DFT results

r2SCAN meta-GGA predicts that the neutral point defect V_Y in tetragonal GaRh2SiY (P4/nmm) (30-atom supercell) has an average outward displacement of the defect's nearest neighbors of -0.019 Å and a maximum host-atom displacement Δr_max of 0.153 Å.
r2SCAN meta-GGA predicts that the neutral point defect V_Nb (site 1 of 5) in orthorhombic InNb12Pd3 (Pmmm) (32-atom supercell) has an average outward displacement of the defect's nearest neighbors of -0.020 Å and a maximum host-atom displacement Δr_max of 0.100 Å.
r2SCAN meta-GGA gives the neutral point defect Al_S in orthorhombic AlSZr3 (Cmcm) (30-atom supercell) an average outward displacement of the defect's nearest neighbors of 0.104 Å and a maximum host-atom displacement Δr_max of 0.122 Å.
r2SCAN meta-GGA gives the neutral point defect V_Si (4-fold site) in tetragonal GaLa2Ni4Si3 (P-4m2) (30-atom supercell) an average outward displacement of the defect's nearest neighbors of 0.149 Å and a maximum host-atom displacement Δr_max of 0.160 Å.
r2SCAN meta-GGA predicts that the neutral point defect V_Sb (site 8 of 8) in monoclinic Al3In5Sb8 (Pm) (32-atom supercell) has an average outward displacement of the defect's nearest neighbors of -0.246 Å and a maximum host-atom displacement Δr_max of 0.678 Å.
r2SCAN meta-GGA gives the neutral point defect Ge_Si (site 4 of 7) in monoclinic Ge3Si7Sn2 (Pm) (24-atom supercell) an average outward displacement of the defect's nearest neighbors of 0.036 Å and a maximum host-atom displacement Δr_max of 0.040 Å.
r2SCAN meta-GGA predicts that the neutral point defect V_C (site 4 of 6) in rhombohedral Al4C6HfZr2 (R3m) (52-atom supercell) has an average outward displacement of the defect's nearest neighbors of 0.077 Å and a maximum host-atom displacement Δr_max of 0.079 Å.
r2SCAN meta-GGA predicts that the neutral point defect V_Zn (2-fold site) in orthorhombic Ge3In2N8Zn3 (Cmm2) (32-atom supercell) (remark: doubtful: the cell, or its vacuum, may be too small for this result) has an average outward displacement of the defect's nearest neighbors of 1.003 Å and a maximum host-atom displacement Δr_max of 1.008 Å.
r2SCAN meta-GGA predicts that the neutral point defect Zr_Ag in tetragonal AgZr4 (I4/mmm) (25-atom supercell) has an average outward displacement of the defect's nearest neighbors of 0.025 Å and a maximum host-atom displacement Δr_max of 0.057 Å.
GGA-PBEsol gives the neutral point defect V_Ga in tetragonal Co2Ga4Mn (P4/mmm) (28-atom supercell) an average outward displacement of the defect's nearest neighbors of -0.035 Å and a maximum host-atom displacement Δr_max of 0.134 Å.
r2SCAN+D3(BJ) predicts that the neutral point defect V_Sn (site 2 of 4) in trigonal S3Se2Sn4Te3 (P3m1) (36-atom supercell) (remark: doubtful: a reported test of magnetic order or of stability may not show what is said of it) has an average outward displacement of the defect's nearest neighbors of -0.015 Å and a maximum host-atom displacement Δr_max of 2.046 Å.
r2SCAN meta-GGA predicts that the neutral point defect Al_Pd in rhombohedral AlPdSr2 (R3m) (28-atom supercell) has an average outward displacement of the defect's nearest neighbors of 0.075 Å and a maximum host-atom displacement Δr_max of 0.076 Å.
r2SCAN meta-GGA predicts that the neutral point defect V_Nb (site 1 of 2) in rhombohedral C3NNb6 (R3) (40-atom supercell) has an average outward displacement of the defect's nearest neighbors of 0.008 Å and a maximum host-atom displacement Δr_max of 0.078 Å.
r2SCAN meta-GGA gives the neutral point defect V_Nb in cubic AuNb6Ni (Pm-3) (32-atom supercell) an average outward displacement of the defect's nearest neighbors of -0.012 Å and a maximum host-atom displacement Δr_max of 0.123 Å.
r2SCAN meta-GGA gives the neutral point defect V_Fe in tetragonal Ag2Fe2O5S2Sr3 (I4/mmm) (28-atom supercell) (remark: not the ground state) an average outward displacement of the defect's nearest neighbors of 0.178 Å and a maximum host-atom displacement Δr_max of 0.230 Å.
r2SCAN meta-GGA gives a neutral Ru-on-Ge antisite in YRu2GeC (Cmcm) (30-atom cell) an average outward displacement of the defect's nearest neighbors of -0.030 Å and a maximum host-atom displacement Δr_max of 0.100 Å.
r2SCAN meta-GGA predicts that the neutral point defect V_Ni (site 1 of 3) in tetragonal As3Ni4Y2Zn (P-4m2) (30-atom supercell) has an average outward displacement of the defect's nearest neighbors of -0.025 Å and a maximum host-atom displacement Δr_max of 0.069 Å.
r2SCAN meta-GGA predicts that the neutral point defect V_Ga (site 5 of 8) in rhombohedral AsGa4P3 (R3m) (48-atom supercell) has an average outward displacement of the defect's nearest neighbors of -0.090 Å and a maximum host-atom displacement Δr_max of 0.122 Å.
r2SCAN meta-GGA gives the neutral point defect Pt_Al (site 3 of 3) in tetragonal Al5Ni3Pt2 (P4/mmm) (40-atom supercell) an average outward displacement of the defect's nearest neighbors of 0.037 Å and a maximum host-atom displacement Δr_max of 0.105 Å.
r2SCAN meta-GGA predicts that the neutral point defect V_Nb in cubic Ba3Nb4O12 (Im-3m) (38-atom supercell) has an average outward displacement of the defect's nearest neighbors of 0.176 Å and a maximum host-atom displacement Δr_max of 0.263 Å.
r2SCAN meta-GGA predicts that the neutral point defect V_Cs in hexagonal CsH (P63/mmc) (36-atom supercell) has an average outward displacement of the defect's nearest neighbors of 0.295 Å and a maximum host-atom displacement Δr_max of 0.315 Å.
r2SCAN meta-GGA gives the neutral point defect V_Ca in tetragonal Ag3AlCa2Sn4 (P-4m2) (30-atom supercell) an average outward displacement of the defect's nearest neighbors of -0.001 Å and a maximum host-atom displacement Δr_max of 0.102 Å.
HSE06 hybrid DFT predicts that a neutral In-on-Al antisite (site 1 of 3) in InGaAl3N5 (Imm2) (50-atom cell) has an average outward displacement of the defect's nearest neighbors of 0.215 Å and a maximum host-atom displacement Δr_max of 0.230 Å.
r2SCAN+rVV10 predicts that a neutral Pb-on-S antisite (next to 3 Bi and 3 Pb) in Pb2Bi2S3Po2 (P-3m1) (36-atom cell) has an average outward displacement of the defect's nearest neighbors of 0.131 Å and a maximum host-atom displacement Δr_max of 0.352 Å.
r2SCAN meta-GGA gives the neutral point defect Ta_Al in tetragonal AlFe2Ta (P4/mmm) (32-atom supercell) an average outward displacement of the defect's nearest neighbors of -0.001 Å and a maximum host-atom displacement Δr_max of 0.069 Å.
r2SCAN meta-GGA gives a neutral Si vacancy (site 4 of 5) in Sn3Ge4Si5 (Pm) (24-atom cell) an average outward displacement of the defect's nearest neighbors of -0.154 Å and a maximum host-atom displacement Δr_max of 0.267 Å.
r2SCAN meta-GGA predicts that the neutral point defect Vac_N (site 5 of 5) in triclinic C2N5V2Zr5 (P1) (28-atom supercell) has an average outward displacement of the defect's nearest neighbors of 0.051 Å.
r2SCAN meta-GGA gives the neutral point defect V_Mo in trigonal CMoN4Nb4 (P3m1) (40-atom supercell) an average outward displacement of the defect's nearest neighbors of 0.114 Å and a maximum host-atom displacement Δr_max of 0.185 Å.
r2SCAN meta-GGA gives the neutral point defect V_Zn (site 2 of 5) in rhombohedral Cd2S6SeZn5 (R3m) (42-atom supercell) an average outward displacement of the defect's nearest neighbors of 0.001 Å and a maximum host-atom displacement Δr_max of 0.228 Å.
r2SCAN meta-GGA predicts that the neutral point defect Y_Ag in hexagonal AgAlY (P-6m2) (36-atom supercell) (remark: doubtful: the result may have an error that comes from the set-up or the analysis) has an average outward displacement of the defect's nearest neighbors of -0.040 Å.
r2SCAN meta-GGA gives the neutral point defect V_S (next to 1 Cd, 1 Mg and 2 Zn) in monoclinic CdMg2S6Zn3 (Cm) (48-atom supercell) an average outward displacement of the defect's nearest neighbors of -0.174 Å and a maximum host-atom displacement Δr_max of 0.883 Å.
r2SCAN meta-GGA predicts that a neutral Ti-on-Ta antisite in Ti2TaNbC4 (R-3m) (32-atom cell) has an average outward displacement of the defect's nearest neighbors of -0.013 Å and a maximum host-atom displacement Δr_max of 0.014 Å.